Calculated properties

r2SCAN gives an In atom (bonded to 6 O; 2.97 Å from the defect) at interstitial H (charge +1; as a hydroxyl; nearest metals Zn at 2.4 Å, In at 2.6 Å, In at 2.7 Å, In at 2.8 Å and Zn at 2.8 Å) in amorphous In-Zn-O with In:Zn = 5:1 (remark: not checked against measurements; a learned potential made the glass; without the cell's charged background, about 0.2 eV higher per unit of positive charge; with the core hole its sign may differ) an initial-state In 1s binding energy relative to the average for indium in the defect-free film of -0.21 eV and an initial-state In 1s core-level shift (CLS) from the same atom's binding energy in the pristine structure of -0.11 eV.
r2SCAN predicts that an In atom (bonded to 5 O; 3.90 Å from the defect) at interstitial H (charge -1; as H on metal; nearest metals Zn at 1.6 Å, In at 1.9 Å, In at 3.0 Å, In at 3.4 Å and In at 3.5 Å) in amorphous phase of In-Ga-Zn-O with 3:1:1 cation stoichiometry (remark: not checked against measurements; a learned potential made the glass; usually not the lowest form at this charge; without the cell's charged background, about 0.2 eV higher per unit of positive charge; with the core hole its sign may differ) has an initial-state In 1s binding energy relative to the average for indium in the defect-free film of -0.30 eV and an initial-state In 1s core-level shift (CLS) from the same atom's binding energy in the pristine structure of -0.32 eV.
r2SCAN predicts that an In atom (with a share of the trapped electrons; neighbours O at 2.05, 2.20 and 2.29 Å; H at 1.79 Å; nearest metal In at 2.85 Å; 1.79 Å from the defect) at an O vacancy with one H 2.9 Å away (charge -1; as H on metal; the missing O was bonded to 3 In; the metals nearest to the vacant site are In at 1.9 Å, In at 1.9 Å, In at 2.0 Å, Zn at 2.9 Å and Ga at 3.5 Å) in amorphous InGaZnO4 (cooled at 3 K/ps) (remark: not checked against measurements; a learned potential made the glass; metals trap two of the electrons, and in HSE06 such forms are almost never as stable as charge +1; includes a lasting rearrangement of the glass; without the cell's charged background, about 0.2 eV higher per unit of positive charge; with the core hole its sign may differ) has an initial-state In 1s binding energy relative to the average for indium in the defect-free film of 0.47 eV and an initial-state In 1s core-level shift (CLS) from the same atom's binding energy in the pristine structure of 0.20 eV.
r2SCAN gives an In atom (bonded to 6 O; 3.94 Å from the defect) at an O vacancy holding one H (charge -1; as H on metal; the missing O was bonded to 4 In; nearest metals In at 2.0 Å, In at 2.2 Å, In at 2.4 Å, In at 2.6 Å and Ga at 3.4 Å) in amorphous In-Ga-O with In:Ga = 2:1 (remark: not checked against measurements; a learned potential made the glass; it may ionize in a larger cell; metals trap two of the electrons, and in HSE06 such forms are almost never as stable as charge +1; includes a lasting rearrangement of the glass; without the cell's charged background, about 0.2 eV higher per unit of positive charge; with the core hole its sign may differ) an initial-state In 1s binding energy relative to the average for indium in the defect-free film of 0.47 eV and an initial-state In 1s core-level shift (CLS) from the same atom's binding energy in the pristine structure of -0.04 eV.
r2SCAN predicts that an In atom (bonded to 6 O; to 5 O without the defect; 3.83 Å from the defect) at an O vacancy (charge +2; the missing O was bonded to 3 In; nearest metals In at 2.7 Å, In at 2.7 Å, Ga at 2.8 Å, In at 2.9 Å and In at 3.2 Å) in amorphous In-Ga-O with In:Ga = 1:1 (remark: not checked against measurements; a learned potential made the glass; without the cell's charged background, about 0.2 eV higher per unit of positive charge; with the core hole its sign may differ) has an initial-state In 1s binding energy relative to the average for indium in the defect-free film of -0.37 eV and an initial-state In 1s core-level shift (CLS) from the same atom's binding energy in the pristine structure of 0.04 eV.
r2SCAN predicts that an In atom (bonded to 6 O; 3.95 Å from the defect) at an O vacancy with one H 3.3 Å away (charge -1; as H on metal; the missing O was bonded to 3 In; the metals nearest to the vacant site are In at 1.4 Å, In at 1.9 Å, In at 2.3 Å, In at 3.1 Å and In at 3.8 Å) in glassy In2O3 (remark: not checked against measurements; a learned potential made the glass; metals trap two of the electrons, and in HSE06 such forms are almost never as stable as charge +1; without the cell's charged background, about 0.2 eV higher per unit of positive charge; with the core hole its sign may differ) has an initial-state In 1s binding energy relative to the average for indium in the defect-free film of -0.08 eV and an initial-state In 1s core-level shift (CLS) from the same atom's binding energy in the pristine structure of 0.13 eV.
r2SCAN predicts that an In atom (bonded to 5 O; 3.90 Å from the defect) at an O vacancy with one H 2.9 Å away (charge -1; as H on metal; the missing O was bonded to 3 In and 1 Zn; the metals nearest to the vacant site are In at 1.9 Å, In at 2.1 Å, Zn at 2.2 Å, In at 2.2 Å and In at 3.6 Å) in amorphous phase of In-Ga-Zn-O with 4:1:1 cation stoichiometry (remark: not checked against measurements; a learned potential made the glass; it may ionize in a larger cell; metals trap two of the electrons, and in HSE06 such forms are almost never as stable as charge +1; without the cell's charged background, about 0.2 eV higher per unit of positive charge; with the core hole its sign may differ) has an initial-state In 1s binding energy relative to the average for indium in the defect-free film of 0.31 eV and an initial-state In 1s core-level shift (CLS) from the same atom's binding energy in the pristine structure of -0.02 eV.